First-principles data

[DFT (r2SCAN)] rhombohedral potassium cobalt sulfide (KCoS2) [R3m, #160]: calculated smallest direct gap = 1.442 eV
[DFT (LDA)] ScPdAs [F-43m]: calculated smallest direct gap = 0.796 eV
[hybrid DFT (HSE06)] rhombohedral sodium yttrium indium chloride (NaYIn2Cl6) [R3, #146]: calculated smallest direct gap = 4.654 eV
[MGGAC] monoclinic PbMgP2O8 [C2/m, #12]: calculated smallest direct gap = 2.137 eV